First-principles data

Crystal	Case	Method	F–S bond length [Å]	Height above the topmost non-hydrogen atom of the adsorbate-free surface [Å]
clean monoclinic ZrO2(-111) slab	F atom (bonded to S; one of 5 alike) of intact adsorbed SF6, θ = 0.75 nm⁻²	r2SCAN+rVV10	1.56	3.6